Simulation summary

## W2MoSi6 (C222), (001) facet, 19.8 Å film
PBEsol results
vacuum work function: 4.28 eV

## orthorhombic tungsten diphosphide, (010) facet, 16.7 Å film
r2SCAN results
vacuum work function: 5.00 eV